First-principles data

AlRhHf (space group #62), (010) slab, 8.5-Å-thick slab by GGA-PBEsol → specific surface energy 2.06 J m⁻²